First-principles data

compound & theory & remark & total activation energy for diffusion along [310] [eV] & total activation energy for diffusion along [-130] [eV] \\
\hline
Cl diffusion along the Σ5 (001) twist GB in fcc Rh & r2SCAN meta-GGA & this method missed its lab check & 1.81 & 1.83 \\